crystal; symmetry; functional; heat of formation [eV per atom]
Zr2Ta4C3P3; C2/c, no. 15; r2SCAN meta-GGA; -1.0
Hf2CoPdCu2Al2; P-4m2, no. 115; r2SCAN meta-GGA; -0.5
Ni2ScAsO6; R3, no. 146; r2SCAN+U; -2.0
SrGe3S4; Pm, no. 6; r2SCAN meta-GGA; -0.8